SCAN+rVV10 predicts that Sn2Ge2SSe3 in R3m (remark: doubtful: it includes the strain energy of another functional's geometry) has an E_f of -0.29 eV atom⁻¹.

SevenNet-0 (machine-learned potential) gives V2Ag5Au3 in Amm2 (remark: doubtful: it relaxed to a cell whose proportions differ from the given one's by over 8%) a G_Hill of 26.66 GPa, a polycrystalline Young's modulus (Hill) of 74.34 GPa, a max. Γ phonon freq. (computed cell) of 194.0 cm⁻¹, an E_mix (ref. VAu4 and VAg4, both I4/mmm) of -14.02 meV/atom, a Hill-averaged Poisson ratio of 0.394 and a longitudinal sound velocity v_l (polycrystalline) of 3.560 km s⁻¹.